Calculated properties

Crystal, Space group, System, Method, Result, experimental value
Gd2S3-type yttrium oxide, "Pnma, orthorhombic", +1.6% (001) biaxial strain, SOGGA11-X, theoretical band gap E_g 6.4 eV, unstrained Y2O3 (Ia-3): band gap = 5.8 eV
Cd3Mg2Te5, "R3m, rhombohedral", +0.8% (0001) biaxial strain, PET-OMAD-S (machine-learned potential), energy difference ΔE with respect to the unstrained lattice 0.866 meV/atom; mean in-plane stress σ_∥ (positive = tensile) 0.509 GPa, -